At the DFT-r2SCAN level, silicon (Si) in #227 (under uniaxial strain perpendicular to (111), in-plane lattice parameters fixed) shows a d(Si–Si) (most elongated Si–Si bond, tensile strain ε = 15%) of 2.683 angstrom, a d(Si–Si) (most elongated Si–Si bond, tensile strain ε = 18%) of 2.778 angstrom and a d(Si–Si) (most elongated Si–Si bond, tensile strain ε = 21%) of 2.883 angstrom.